Simulation summary

As measured, LiFeO2 (cubic, Fm-3m) has a density of 4.368 g/cm³ (single crystal). Calculations on tetragonal LiFeO2 (lithium iron(III) oxide) (P41212) with r2SCAN meta-GGA yield a volumetric mass density of 3.45 g/cm3, a decomposition energy ΔE_d (compound minus competing phases) of 14 meV per atom and an atomization energy per atom of 4.90 eV/atom.
Measurements on BaTiO3 (tetragonal, P4mm) find a density of 6.08 g/cm³ (293 K). With r2SCAN meta-GGA, we obtain for monoclinic BaTiO3 (BTO) (C2) a volumetric mass density of 5.70 g/cm3, a decomposition energy ΔE_d (compound minus competing phases) of 31 meV per atom and an atomization energy per atom of 6.43 eV/atom.
With HSE06 hybrid DFT, we obtain for rhombohedral BF3O3Sc2 (R32) an E_form of -3.6 eV/atom.
Calculations on tetragonal samarium palladium silicide SmPd5Si (P4/mmm) with DFT (PBE) yield a volumetric mass density of 9.91 g/cm3 and a DOS at E_F of 0.14 per eV per atom.
Calculations on TaMn2B (Fm-3m) with r2SCAN meta-GGA yield an E_form of 0.3 eV/atom.
With r2SCAN meta-GGA, we obtain for orthorhombic H3Mn5Si5Zr5 (Pmmn) a volumetric mass density of 6.04 g/cm3, a decomposition energy ΔE_d (compound minus competing phases) of 6 meV per atom, an atomization energy per atom of 4.83 eV/atom and a DOS at E_F of 0.31 per eV per atom.
With HSE06 hybrid DFT, we obtain for SiNH (Pca21) a calculated band gap of 6.4 eV.
Calculations on monoclinic calcium lanthanum cobalt oxide CaLaCoO4 (C2/m) with r2SCAN meta-GGA yield a volumetric mass density of 5.92 g/cm3, a decomposition energy ΔE_d (compound minus competing phases) of 35 meV per atom and an atomization energy per atom of 5.87 eV/atom.